Simulation summary

At the rev-vdW-DF2 level, the reaction CCO* → C2* + O* on Rh(111) (remark: not checked against measurements) shows a reaction energy with each species adsorbed separately of 0.94 eV.
According to r2SCAN+rVV10//rev-vdW-DF2, the reaction AlH(CH3)2* + TiCl4* → AlH(CH3)2Cl* + TiCl3* on Al-terminated Al3Ti(110) (remark: this method puts whole depositions too far uphill; may include the slab's own magnetism) has a reaction energy with each species adsorbed separately of 0.20 eV.
According to HSE06-D3(BJ)//r2SCAN+rVV10, the etch step (*Si)SiBr3 → *SiBr + SiBr2(g) (SiBr2 leaving; once the site has reacted with 2 HBr) on dimer-reconstructed Si(100)-(2×1) surface with each dimer atom capped by one Br (1.18 nm² surface cell) (remark: not checked against measurements; includes the strain of a crowded layer) has a reaction energy with the adsorbed products as the final state of 0.25 eV.
According to optB88-vdW//rev-vdW-DF2, the elementary step SiH<sub>3</sub>Br* + * → SiH<sub>2</sub>Br* + H* on NbSi<sub>2</sub>(10-12) with Si termination (remark: not checked against measurements) has a reaction energy with each species adsorbed separately of -0.47 eV.
At the optB88-vdW//r2SCAN+rVV10 level, the reaction PC4H11O3* → PC4H10O2* + HO* at a full inhibitor layer of butylphosphonic acid (bound by BuPO3H2 → PC4H10O3* + ½ H2; 5.4 per nm²) on clean (110) surface of tungsten (1.48 nm² supercell) (remark: r2SCAN+rVV10 missed its lab check on layers' densities and losses; other bonds change too; the initial surface has a lower form; the products may lie far above their lowest places) shows a reaction energy ΔE, products in the adsorbed state of -0.03 eV.
At the optB88-vdW//rev-vdW-DF2 level, the conversion of adsorbed CH<sub>3</sub>CHO and adsorbed oxygen into adsorbed CH<sub>3</sub>CO and adsorbed OH on Mo(110) (remark: not checked against measurements) shows a reaction energy with each species adsorbed separately of 0.57 eV.
At the ωB97M-V//r2SCAN+rVV10 level, the reaction O-H* + SiH4 → O-SiH3* + H2 on amorphous HfO2 with 6.7 OH per nm² (1.19 nm² cell) (remark: not checked against measurements; one patch of a glass that a learned potential made) shows a reaction energy before product desorption, relative to the separated reactants of -0.50 eV, a ΔE<sub>r</sub> for non-interacting reactants going to non-interacting products of -0.38 eV and a by-product desorption energy of 0.12 eV.
According to r2SCAN+rVV10, the reaction AsH3 → AsH2* + H* on a-Al<sub>2</sub>O<sub>3</sub> with a surface OH coverage of 7.2 per nm² (1.11 nm² supercell) (remark: not checked against measurements; one patch of a glass that a learned potential made; the slab has a lower form) has a reaction energy before product desorption, relative to the separated reactants of 1.40 eV.
At the optB88-vdW//rev-vdW-DF2 level, decomposition of adsorbed BHOH to adsorbed BH and adsorbed OH on the Ru(0001) surface (remark: not checked against measurements; a bond is so stretched that an adsorbate may be little more than its pieces) shows a reaction energy with each species adsorbed separately of 0.87 eV.
According to rev-vdW-DF2, the reaction ScCl* → Sc* + Cl* on Al/Sc-terminated Al3Sc(111) precovered with 13.8 Al per nm² (surface cell area 1.16 nm²) (remark: this method puts whole depositions too far uphill) has a reaction energy with each species adsorbed separately of 1.22 eV.
At the r2SCAN+rVV10 level, the reaction O-SiH(NMe2)2* + NH2 → O-SiH(NMe2)(NMeCH2)* + NH3 (hydrogen abstraction by a radical; following O-H* + SiH(NMe2)3 → O-SiH(NMe2)2* + HNMe2; the grafted Si is bonded to one O of the surface) on hydroxylated α-cristobalite SiO<sub>2</sub>(101) (single silanols, 4.9 OH/nm²) (1.63 nm² supercell) (remark: not checked against measurements) shows a final-state energy with the by-product desorbed, referenced to the isolated reactants of -0.69 eV, a ΔE (separated reactants → adsorbed products, before desorption) of -0.86 eV and a gaseous product desorption energy of 0.17 eV.
According to rev-vdW-DF2, the conversion of adsorbed CH<sub>2</sub>CH(O)CHC and adsorbed oxygen into adsorbed CHCH(O)CHC and adsorbed OH on Ir(111) (remark: not checked against measurements) has a reaction energy with each species adsorbed separately of 0.63 eV.
According to rev-vdW-DF2//r2SCAN+rVV10, the reaction Zr(NMe2)4 → Zr(NMe2)3* + NMe2* (Zr(NMe2)4 = tetrakis(dimethylamido)zirconium) at a full inhibitor layer of acetic acid (bound by AcOH → C2H3O2* + ½ H2; 6.7 per nm²) on bare Cu(111) (1.48 nm² cell) (remark: not checked against measurements; a surface atom is drawn up, over an unknown barrier; the inhibitors move aside, over an unknown barrier) has a reaction energy before product desorption, relative to the separated reactants of 0.39 eV.
According to rev-vdW-DF2, the reaction of adsorbed Si<sub>2</sub>H<sub>6</sub> with adsorbed F to form adsorbed SiH<sub>3</sub>SiH<sub>2</sub> and HF on silicon-terminated RhSi(011) (MnP-type structure with b < a < c) (remark: not checked against measurements; an adsorbate has partly split) has a reaction energy with each species adsorbed separately of 0.50 eV.
According to r2SCAN+rVV10//rev-vdW-DF2, Ta(CH<sub>3</sub>CH(CH<sub>2</sub>)CH<sub>3</sub>)Br<sub>4</sub>* + H* → TaBr<sub>4</sub>* + CH<sub>3</sub>CH(CH<sub>3</sub>)CH<sub>3</sub>* on the Al-terminated Al<sub>3</sub>Ta(110) surface (remark: this method puts whole depositions too far uphill) has a reaction energy with each species adsorbed separately of -1.60 eV.
According to rev-vdW-DF2, *SiI<sub>2</sub>CH<sub>3</sub> → *CH<sub>3</sub> + *SiI<sub>2</sub> on the Si-terminated (112) facet of tetragonal-phase WSi<sub>2</sub> (remark: not checked against measurements; a pose with a barely broken bond is lower) has a reaction energy with each species adsorbed separately of -0.33 eV.
At the r2SCAN+rVV10 level, the reaction CH3* + H* → CH4(g) (recombinative desorption) at neighbouring atoms of two dimers in one row (Ge-CH3 and Ge-H) on otherwise hydrogen-terminated Si(001) 2x1 surface (2.36 nm² surface cell) (remark: not checked against measurements; a state with two lone dangling bonds may have a lower, spin-polarized form) shows a ΔE<sub>rxn</sub> (separated products) of 1.31 eV, a ΔE(ads. products), pre-desorption reaction energy of 1.17 eV and a product desorption energy of 0.14 eV.
According to RPBE//rev-vdW-DF2, the reaction Al(iPr-amd)* → Al* + iPr-amd* on Al/Co-terminated CoAl(110) (iPr-amd: N,N'-diisopropylacetamidinate) (remark: this method puts whole depositions too far uphill) has a reaction energy with each species adsorbed separately of 2.12 eV.
According to rev-vdW-DF2, the reaction HCHO* → HCO* + H* on Co/Si-terminated CoSi(100) (remark: not checked against measurements) has a reaction energy with each species adsorbed separately of 0.14 eV.
At the optB88-vdW//rev-vdW-DF2 level, the dissociation of MoO<sub>2</sub>(HBr)NBr* into MoO<sub>2</sub>NBr* and HBr* on Mo/N-terminated β-Mo<sub>2</sub>N(001) (remark: this method puts whole depositions too far uphill) shows a reaction energy with each species adsorbed separately of -0.25 eV.
According to r2SCAN+rVV10, the reaction C11H19O2* + H* → Hthd at a full inhibitor layer of 2,2,6,6-tetramethyl-3,5-heptanedione (enol) (bound by Hthd + NH2* → C11H19O2* + NH3; 1.7 per nm²) on amorphous Si3N4 with 4.3 NH2 and 4.3 NH per nm² (1.16 nm² cell) (remark: this method missed its lab check on layers' densities and losses; its edge-sharing tetrahedra may be unusually reactive; one patch of a glass that a learned potential made; the slab has a lower form) has a ΔE<sub>rxn</sub> to the separated products of 3.96 eV.
According to rev-vdW-DF2//r2SCAN+rVV10, the etch step HF(g) → F (on 1 Ir) + H (on 1 O) (HF splitting its H-F bond, starting over Ir and O) on bare IrO2(110) (1.20 nm² cell) (remark: not checked against measurements) has a ΔE from the separated reactants to the product of -2.06 eV.
According to rev-vdW-DF2 on r2SCAN+rVV10 geometries, the reaction Si-O + H2O → Si-OH + H-O of one molecule with one Si-O bond in Si<sub>4</sub>O<sub>5</sub>N<sub>2</sub> glass (attack at Si bearing 3 O and 1 N, leaving O attached to 2 Si with a bond angle of 91°, at one 1.67 Å bond selected for a low-energy product) (remark: the same calculation in r2SCAN+rVV10 missed its lab check on reaction energies; a learned potential made the glass) has a reaction energy relative to the gas-phase molecule and the pristine glass (negative = exothermic) of -0.96 eV.
At the rev-vdW-DF2//r2SCAN+rVV10 level, the reaction EtSH → SEt* + H* (by S-H scission, on the surface's metal atoms; EtSH = ethanethiol) on clean TiN(100) (1.16 nm² supercell) (remark: not checked against measurements) shows a reaction energy before product desorption, relative to the separated reactants of -0.95 eV.